First-principles data

* Cs6AlSb3 [P2_1/m], (010)-oriented surface, 6.4 Å film: r2SCAN surface energy 0.22 J/m²
* NaAg2TlSe2 [P-3m1], (11-20)-oriented surface, 8.9 Å film: MS1 (remark: doubtful: it includes the strain energy of another functional's geometry) surface energy 0.28 J/m²
* YGa2Sb [P4/mmm], neutral interstitial hydrogen atom, 32-atom cell, from the pure elements: HSE06 (remark: doubtful: it includes the strain energy of another functional's geometry) formation energy 1.19 eV
* MgBeSnPbAs4 [I-4]: GW (G₀W₀@r2SCAN) computed band gap 0.84 eV
* NiAs-type TiS, (11-20)-oriented surface, 14.4 Å film: HSE06 work function 3.58 eV
* Ca2HgSn [Fm-3m], mercury-site silver, 1 in 8: SG4 computed gap between filled and empty levels 0.000 eV
* MnNiSn [F-43m], (110) surface, 6.1 Å film: HSE06 magnetic moment 1.55 μB per atom
* PdNi4Cu4 [I4/mmm], (001)-oriented surface, 5.3 Å film: r2SCAN+rVV10 work function 4.85 eV